With harmonic transition-state theory on rev-vdW-DF2, we obtain for F–H bond scission in adsorbed HF on Mo(110) with a F precoverage of 10.7 × 10^14 cm⁻² (slab area 1.12 × 10⁻¹⁴ cm² per cell) (remark: this method missed its lab check on clean surfaces' barriers; the layer rearranges into a higher form than its reference, and a lower one may exist; the layer has a lower arrangement that the search missed) a log10 of the backward rate constant in s⁻¹ (300 °C, per site at unit coverages) of -0.3.

With harmonic transition-state theory on optB88-vdW//rev-vdW-DF2, we obtain for the reaction Co(CH3N(CH3)CH2CHN(CH3)CH3)* → Co* + CH3N(CH3)CH2CHN(CH3)CH3* on Al/Co-terminated CoAl(110) (remark: the same calculation in rev-vdW-DF2 missed its lab check on barriers; the program warned about an electronic state) a log10 of the backward rate constant in s⁻¹ (300 °C, per site at unit coverages) of 2.4.

Calculations on the reaction H2O* + O* → 2 OH* on Si-terminated tetragonal MoSi2(112) precovered with 14.5 O per nm² (1.24 nm² cell) with harmonic transition-state theory on r²SCAN+rVV10//rev-vdW-DF2 (remark: the same calculation in rev-vdW-DF2 missed its lab check on clean surfaces' barriers; the surface itself rearranges; the layer rearranges into a lower form than its reference; the layer has a lower arrangement that the search missed; may include a further rebuilding of the surface) yield a log10 of the backward rate constant in s⁻¹ (300 °C, per site at unit coverages) of 12.0.

Calculations on the elementary step H₂* → 2H* on Ru(0001) in the presence of 1.9 acac* per nm² (1.59 nm² cell, acac: acetylacetonate) with harmonic transition-state theory on r²SCAN+rVV10//rev-vdW-DF2 (remark: the same calculation in rev-vdW-DF2 missed its lab check on clean surfaces' barriers) yield a log10 of the backward rate constant in s⁻¹ (300 °C, per site at unit coverages) of 5.7 and a log10 of the reaction probability per collision from the gas (300 °C, if the layer doesn't block it) of 0.0.

With harmonic transition-state theory on r²SCAN+rVV10//rev-vdW-DF2, we obtain for the reaction AlH(CH3)2* → Al(CH3)2* + H* on Al-terminated θ-CuAl2(001) precovered with 2.2 acac per nm² (1.83 nm² cell, acac: acetylacetonate) (remark: the same calculation in rev-vdW-DF2 missed its lab check on clean surfaces' barriers; the surface itself rearranges; the layer has a lower arrangement that the search missed; counts from the reactant's rearranged layer) a log10 of the backward rate constant in s⁻¹ (300 °C, per site at unit coverages) of 10.2.

Calculations on O₃(a) → O₂(a) + O(a) on the Rh(111) surface with a preadsorbed oxygen density of 9.9 atoms/nm² (slab area 1.01 × 10⁻¹⁴ cm² per cell) with harmonic transition-state theory on rev-vdW-DF2 (remark: this method missed its lab check on clean surfaces' barriers; the layer rearranges into a higher form than its reference, and a lower one may exist; the saddle has no imaginary mode on a rigid slab; the search may have missed a lower arrangement of the layer) yield a log10 of the backward rate constant in s⁻¹ (300 °C, per site at unit coverages) of 0.3.

With harmonic transition-state theory on rev-vdW-DF2, we obtain for the reaction TiCpCl3* → TiCl3* + (Cp)* on Si-terminated C54-TiSi2(111) (remark: this method missed its lab check on barriers; the surface itself rearranges; DFT didn't follow the whole path) a log10 of the backward rate constant in s⁻¹ (300 °C, per site at unit coverages) of 5.1.